DFT results

Calculations on neutral antisite Ag on the In sublattice (site 2 of 2) in tetragonal NaAgIn2Te4 (space group I-4) (periodic cell with 32 atoms) with r2SCAN yield an average displacement of first-nearest-neighbor atoms away from the defect site of -0.045 angstrom and a largest atomic shift in the host crystal of 0.080 angstrom.

With HISS, we obtain for the (010) surface of K2AgVS4 (space group Fddd) (6.4 Å film) an E_vac − E_CBM of 2.95 eV.

Calculations on orthorhombic Hf2Zn3 (001) (space group Cmcm) (4.2 Å thick film) with HISS yield a work function of 3.96 eV.

With MS0, we obtain for a (10-10) film of RuB (about 12 Å thick, with Ga for the outermost B) a mean density of states in a window of roughly ±0.2 eV centred on E_F of 0.413 states/eV per atom.

With BLYP+U, we obtain for thortveitite-type manganese pyroarsenate (110) (15.7 Å thick film) (remark: not the ground state; doubtful: it includes the strain energy of another functional's geometry) a specific surface energy of 0.22 J m⁻².

Calculations on tetragonal Ag4BiSb3O4S4 (space group I4mm) with vdW-DF2 (remark: doubtful: it includes the strain energy of another functional's geometry) yield a mixing enthalpy with respect to P4/nmm AgBiOS and P4/nmm AgSbOS of -5.851 meV/atom.

With GAM, we obtain for the neutral I self-interstitial in trigonal KGeO6I (space group P312) (periodic cell with 54 atoms) (remark: doubtful: the moment doesn't fit the electron count, so bands are partly filled on this k-mesh) a calculated largest energy gap near the Fermi level of 1.347 eV and a calculated energy of the lowest unoccupied state relative to the highest occupied state of 0.000 eV.

With r2SCAN+D3(BJ)-ATM+SOC, we obtain for trigonal Pt2AuZn7 (11-20) (space group P3m1) (4.3 Å thick film) a work function of 4.32 eV.

Calculations on a Hf substitutional on Sc in hexagonal ScTi3 (space group P63/mmc) (1 out of 6) with PBEsol yield a substitution energy of -0.22 eV.

With r2SCAN+SOC, we obtain for a neutral Pt vacancy (site 1 of 3) in orthorhombic Pt5Sn (space group Cmmm) (periodic cell with 36 atoms) a mean density of states in a window of roughly ±0.4 eV centred on E_F of 0.689 states/eV per atom.

With PBEsol, we obtain for orthorhombic Cd3HgTe4 (space group Amm2) a mass per unit volume of 6.004 g/cm3, an average nearest-neighbor distance of 2.792 angstrom, an a-axis lattice constant of 4.615 angstrom, a unit-cell edge length b of 11.19 angstrom, a length of lattice vector c of 11.23 angstrom and an average distance from Cd to its 4 nearest neighbors of 2.820 angstrom.

Calculations on a neutral Ga vacancy in orthorhombic Sr5Au2Ga (space group Fmmm) (32-site supercell, all Δμ = 0 relative to the elemental phases) with PET-OMat-S (machine-learned potential) yield a defect formation energy of 1.08 eV.

Calculations on La2CoPtGe4 (space group Amm2) with SevenNet-0 (machine-learned potential) yield a minimum optical phonon frequency ω_min at the Γ point (imaginary modes negative) of 44.83 cm⁻¹.

With r2SCAN, we obtain for orthorhombic TaV2Si6 (space group C222) a mean density of states in a window of roughly ±0.4 eV centred on E_F of 0.380 states/eV per atom.

With r2SCAN+D3(BJ), we obtain for a free-standing 2D crystal of triclinic Re2SSeTe2 (space group P-1) (2-layer) an average nearest-neighbor distance of 2.480 angstrom, a thickness excluding van der Waals radii of 9.986 angstrom and an average spacing between neighboring layers of 6.542 angstrom.

With r2SCAN, we obtain for a neutral La vacancy (6-fold site) in LaPdNi3B (space group P6/mmm) (36-atom cell) an average displacement of first-nearest-neighbor atoms away from the defect site of -0.078 angstrom and a largest atomic shift in the host crystal of 1.413 angstrom.

Calculations on a Zn substitutional on Ni in rhombohedral Ni3C (nickel carbide) (space group R-3c) (1 out of 24) with r2SCAN yield a substitution energy of 0.47 eV.

With HISS, we obtain for rhombohedral Ta6Zn7 (10-11) (space group R-3m) (8.5 Å thick film) a mean density of states in a window of roughly ±0.2 eV centred on E_F of 0.629 states/eV per atom.

Calculations on the (0001) surface of Rh2In3 (space group P-3m1) (5.5 Å film) with r2SCAN yield a work function of 4.51 eV.

Calculations on tetragonal Mg5LaY2 (space group I4/mmm) with PET-OMAD-S (machine-learned potential) yield a minimum optical phonon frequency ω_min at the Γ point (imaginary modes negative) of 76.81 cm⁻¹.

Calculations on tetragonal Ta2NbRh2Co7 (space group P4mm) with r2SCAN+rVV10 yield a mean density of states in a window of roughly ±0.4 eV centred on E_F of 0.780 states/eV per atom.

With HISS, we obtain for a slab model of the (100) surface of YInGaN3 (≈11-Å-thick layer, indices in the ordered crystal's lattice basis) an E_vac − E_CBM of 3.84 eV.

With PBE0, we obtain for monoclinic Ca2Al2SiGeO8F2 (space group C2) a bulk modulus of 129 GPa.

Calculations on tetragonal FeCo5 (110) (space group P4/mmm) (3.5 Å thick film) with HSE06 (remark: doubtful: the cells may be in different spin or electronic states, so their differences needn't come from the stated change) yield a work function of 4.05 eV.